First-principles data

Ta4Ru2NiPdSn4 (space group I-4) / DFT-PBEsol / electron effective mass: 0.62 m0
Li4ZrTiO6 (space group C2) / DFT (LDA) / electron effective mass: 1.00 m0